First-principles data

Within GGA-PBEsol, monoclinic mercury aluminum gallium selenide HgAlGaSe2 in C2/m, #12 is found to have a formation energy from the elements of -0.4 eV per atom.
Within r2SCAN meta-GGA, the (100) face of tetragonal intermetallic V8Cr in I4/mmm, #139 (slab thickness = 17.7 Å) is found to have an average nearest-neighbor distance ⟨dNN⟩ of 2.504 Å, a slab thickness between the outermost nuclei of 16.02 Å and a shortest nearest-neighbor distance of 2.406 Å.
Within r2SCAN meta-GGA, the (100) face of tetragonal intermetallic PtNi4Cu4 in I4/mmm, #139 (slab thickness = 15.2 Å) is found to have an electronic density of states near the Fermi level (within about 0.2 eV) of 0.822 states/eV per atom, a spin polarization near the Fermi level of -51.50 % and a maximum spin magnetic moment on a single atom of 0.909 Bohr magnetons.
Within HISS, tetragonal intermetallic CoPtNi2 in I-4m2, #119 is found to have a calculated band gap of 0.0 eV.
Within r2SCAN meta-GGA, O_S in monoclinic In2Ag2STe3 in C2, #5 (1 out of 4) is found to have a lattice parameter a of 13.60 Å, a b-axis lattice constant of 6.401 Å, a cell parameter along the c axis of 6.272 Å, a mean distance between the dopant and its 4 nearest neighbours of 2.242 Å and a relative change in volume per atom of -2.627 %.
Within r2SCAN meta-GGA, neutral V_Y (4-fold site) in monoclinic intermetallic Y4RuIr in C2/c, #15 (vs. pure elements, 24 atoms/cell) is found to have a formation energy of 2.2 eV.
monoclinic Pd2GeSi in P21, #4 was studied in HSE06 hybrid DFT, where its calculated band gap equals 0.0 eV.
Within vdW-DF3-opt1, Zn substituting for Ir in D019 WIr3 in P63/mmc (1 in 18) (remark: doubtful: it includes the strain energy of another functional's geometry) is found to have a substitution energy of 0.9 eV.